First-principles data

Crystal  Symmetry  System  Functional  Remark  Enthalpy of formation [eV atom⁻¹]
GaScO3  R3c  -  DFT-LDA  doubtful: it includes the strain energy of another functional's geometry  -3.0
CSi3O8  Cmmm  -  DFT (PBEsol)  -  -2.0
WSnS3Se  P3m1  -  MACE-MPA-0 (machine-learned potential)  doubtful: it includes the strain energy of another functional's geometry  -0.3
Sr2ZrHfO6  P4mm  -  r2SCAN meta-GGA  doubtful: it includes the strain energy of another functional's geometry  -3.7
CaBiS2F  P4/nmm  -  r²SCAN+D4  doubtful: it includes the strain energy of another functional's geometry  -2.0
AuBiNF  P3m1  -  rev-vdW-DF2  -  0.0
Mn2FeCo  Pmm2  -  PET-OMat-S (machine-learned potential)  -  0.0
MoPb2  P6222  -  PET-OMAD-S (machine-learned potential)  -  0.7
Ge2MnSe4  -  free-standing 2D crystal  DFT-LDA  -  -0.2
Ag2Ga2SeS3  P1  ordered P1 structure with 58% unlike-atom pairs  DFT (PBEsol)  -  -0.4
ordered HgSe0.5Te0.5  P3m1  -  DFT (PBEsol)  -  -0.1
MgCd5S3Se3  P3m1  -  DFT-LDA  doubtful: it includes the strain energy of another functional's geometry  -0.7
CuAlTe2 (copper aluminium ditelluride)  R-3m  -  DFT (PBE)  -  -0.1
WReS2Se2  P-6m2  -  rev-vdW-DF2  -  -0.5
BaSnO2  P4mm  -  DFT-LDA  -  -2.3
Ta2Zr3MoC6  P3m1  -  DFT (PBEsol)  -  -0.7
TaNbAsP  Cm  -  SevenNet-l3i5 (machine-learned potential)  -  -0.8
Pb4C3Ge  P-4m2  -  DFT-LDA  -  1.2
Zn4OSe3  R3m  -  MACE-MPA-0+D3(BJ) (machine-learned potential)  -  -0.8
Co8GeP5  Cmcm  -  DFT (PBE)  -  -0.4
Pt7NiGe4Si4  Pm  -  SevenNet-l3i5 (machine-learned potential)  -  -0.6
V2TaWC4  C2/m  -  r2SCAN meta-GGA  doubtful: it includes the strain energy of another functional's geometry  -0.4
Ca6HfO8  Fm-3m  -  DFT (PBEsol)  -  -3.2
SnZrGe2O8  Pmm2  -  DFT-LDA  doubtful: it includes the strain energy of another functional's geometry  -2.3